{"compound": "Sc₇Hg₂Te₂", "space_group": "Imm2", "method": "r2SCAN+rVV10", "mass density [g/cc]": 6.22, "energy relative to competing phases [meV per atom]": 41, "atomization energy per atom [eV per atom]": 3.99, "DOS at the Fermi level [per eV per atom]": 0.75}
{"compound": "Sc3PdSi3", "space_group": "Pnma", "method": "r²SCAN", "mass density [g/cc]": 4.45, "energy relative to competing phases [meV per atom]": -17, "atomization energy per atom [eV per atom]": 5.26, "DOS at the Fermi level [per eV per atom]": 0.50}
{"compound": "ZrPdAs", "space_group": "Pmmn", "method": "r²SCAN", "mass density [g/cc]": 8.75, "energy relative to competing phases [meV per atom]": 37, "atomization energy per atom [eV per atom]": 5.21, "DOS at the Fermi level [per eV per atom]": 0.37}
{"compound": "Ti(CO₃)₂", "space_group": "P3̄", "method": "r2SCAN+rVV10", "mass density [g/cc]": 2.97, "energy relative to competing phases [meV per atom]": 42, "atomization energy per atom [eV per atom]": 6.17}
{"compound": "Co₂VSi", "space_group": "I4/mmm", "system": "no spin", "method": "r²SCAN", "mass density [g/cc]": 7.48, "atomization energy per atom [eV per atom]": 5.03, "DOS at the Fermi level [per eV per atom]": 1.379}
{"compound": "Sc₄Pt₃Ga", "space_group": "R3m", "method": "r²SCAN", "mass density [g/cc]": 9.68, "energy relative to competing phases [meV per atom]": 20, "atomization energy per atom [eV per atom]": 5.66, "DOS at the Fermi level [per eV per atom]": 0.49}
{"compound": "Ca₂CoTaO₆", "space_group": "P2₁/m", "method": "r2SCAN+U", "mass density [g/cc]": 5.95, "energy relative to competing phases [meV per atom]": 37}
{"compound": "Zr₅NbC₆", "space_group": "C2/m", "method": "LDA", "mass density [g/cc]": 7.05, "energy relative to competing phases [meV per atom]": -6, "DOS at the Fermi level [per eV per atom]": 0.21}
{"compound": "BaPd₂SnSb", "space_group": "P2₁/m", "method": "r²SCAN", "mass density [g/cc]": 8.05, "energy relative to competing phases [meV per atom]": -11, "atomization energy per atom [eV per atom]": 4.04, "DOS at the Fermi level [per eV per atom]": 0.51}
{"compound": "CuC₂N₃", "space_group": "Cmcm", "method": "r2SCAN+rVV10", "mass density [g/cc]": 2.83, "energy relative to competing phases [meV per atom]": 346, "atomization energy per atom [eV per atom]": 5.33}
{"compound": "Nb₃Ge₂", "space_group": "P4/mbm", "method": "r²SCAN", "mass density [g/cc]": 8.42, "energy relative to competing phases [meV per atom]": 42, "atomization energy per atom [eV per atom]": 5.90, "DOS at the Fermi level [per eV per atom]": 0.61}
{"compound": "TbNi₂In", "space_group": "Pmma", "method": "r²SCAN", "mass density [g/cc]": 9.21, "energy relative to competing phases [meV per atom]": -16, "DOS at the Fermi level [per eV per atom]": 0.61}
{"compound": "MoAl₆", "space_group": "Cmcm", "method": "r²SCAN", "mass density [g/cc]": 3.69, "energy relative to competing phases [meV per atom]": 123, "atomization energy per atom [eV per atom]": 4.00, "DOS at the Fermi level [per eV per atom]": 0.37}
{"compound": "Gd(SH)S", "space_group": "R-3m", "method": "r2SCAN+rVV10", "mass density [g/cc]": 4.44, "energy relative to competing phases [meV per atom]": 97, "atomization energy per atom [eV per atom]": 4.66}
{"compound": "Sc₄As₃S", "space_group": "Cmmm", "method": "r2SCAN+rVV10", "mass density [g/cc]": 4.61, "energy relative to competing phases [meV per atom]": 3, "atomization energy per atom [eV per atom]": 5.41, "DOS at the Fermi level [per eV per atom]": 0.23}
{"compound": "Ni8GeSi7", "space_group": "P-1", "method": "r²SCAN", "mass density [g/cc]": 6.35, "energy relative to competing phases [meV per atom]": 12, "atomization energy per atom [eV per atom]": 5.06, "DOS at the Fermi level [per eV per atom]": 0.26}
{"compound": "Ni₇Ge₄", "space_group": "Cmcm", "method": "r²SCAN", "mass density [g/cc]": 8.88, "energy relative to competing phases [meV per atom]": 18, "atomization energy per atom [eV per atom]": 4.62, "DOS at the Fermi level [per eV per atom]": 0.59}
{"compound": "LuCrO₄", "space_group": "I4₁/amd", "method": "r2SCAN+U", "mass density [g/cc]": 6.39, "energy relative to competing phases [meV per atom]": -7}
{"compound": "K₂Ag₂SnSe₄", "space_group": "P2/c", "method": "r2SCAN+rVV10", "mass density [g/cc]": 4.89, "energy relative to competing phases [meV per atom]": -2, "atomization energy per atom [eV per atom]": 3.24, "experimental value": "K2Ag2SnSe4 (monoclinic): density 4.845 g/cm³ (single crystal, from X-ray cell)"}
{"compound": "Ba₃Cu₂O₅", "space_group": "Immm", "method": "r²SCAN", "mass density [g/cc]": 6.33, "energy relative to competing phases [meV per atom]": 26, "atomization energy per atom [eV per atom]": 4.84}
{"compound": "Nb₅Mo", "space_group": "P4/mmm", "method": "r2SCAN+rVV10", "mass density [g/cc]": 8.92, "energy relative to competing phases [meV per atom]": 6, "atomization energy per atom [eV per atom]": 6.69, "DOS at the Fermi level [per eV per atom]": 1.09}
{"compound": "SrTi₂As₂O", "space_group": "P4/mmm", "method": "r²SCAN", "mass density [g/cc]": 5.05, "energy relative to competing phases [meV per atom]": 33, "atomization energy per atom [eV per atom]": 5.05, "DOS at the Fermi level [per eV per atom]": 0.33}
{"compound": "SrCoO₃", "space_group": "Cmcm", "method": "r²SCAN", "mass density [g/cc]": 5.93, "energy relative to competing phases [meV per atom]": 176, "atomization energy per atom [eV per atom]": 4.87, "DOS at the Fermi level [per eV per atom]": 0.26, "experimental value": "SrCoO3 (perovskite, Pm-3m): density 5.605 g/cm³ (from unit-cell volume)"}
{"compound": "BiSc₇In₈Se₁₆", "space_group": "C2/m", "method": "r²SCAN", "mass density [g/cc]": 5.39, "energy relative to competing phases [meV per atom]": 79, "atomization energy per atom [eV per atom]": 4.05}
{"compound": "Al₂SeO₆", "space_group": "Pnnm", "method": "r²SCAN", "mass density [g/cc]": 4.49, "energy relative to competing phases [meV per atom]": 38, "atomization energy per atom [eV per atom]": 5.05}
{"compound": "LuFe₄B", "space_group": "P6/mmm", "method": "r²SCAN", "mass density [g/cc]": 8.89, "energy relative to competing phases [meV per atom]": 34, "atomization energy per atom [eV per atom]": 5.05, "DOS at the Fermi level [per eV per atom]": 0.36}
{"compound": "Li₃Ni₂In₃", "space_group": "R3m", "method": "r²SCAN", "mass density [g/cc]": 6.49, "energy relative to competing phases [meV per atom]": 28, "atomization energy per atom [eV per atom]": 2.92, "DOS at the Fermi level [per eV per atom]": 0.40}
{"compound": "Cu₂SiSe₂S", "space_group": "Imm2", "method": "r2SCAN+rVV10", "mass density [g/cc]": 4.96, "energy relative to competing phases [meV per atom]": 51, "atomization energy per atom [eV per atom]": 3.97, "DOS at the Fermi level [per eV per atom]": 0.10}
{"compound": "InSnTe₂", "space_group": "R3̄m", "method": "r2SCAN+rVV10", "mass density [g/cc]": 6.62, "energy relative to competing phases [meV per atom]": 40, "atomization energy per atom [eV per atom]": 3.10, "DOS at the Fermi level [per eV per atom]": 0.43}
{"compound": "K3Tl3SnO8", "space_group": "R-3m", "method": "r²SCAN", "mass density [g/cc]": 6.62, "energy relative to competing phases [meV per atom]": 1, "atomization energy per atom [eV per atom]": 3.64}
{"compound": "Ti₄Ga₃Ge₅", "space_group": "I4̄m2", "method": "r²SCAN", "mass density [g/cc]": 6.63, "atomization energy per atom [eV per atom]": 4.32, "DOS at the Fermi level [per eV per atom]": 0.458}
{"compound": "Zn₄Sn₄O₁₁", "space_group": "P1", "method": "r²SCAN", "mass density [g/cc]": 6.87, "energy relative to competing phases [meV per atom]": 128, "atomization energy per atom [eV per atom]": 4.20}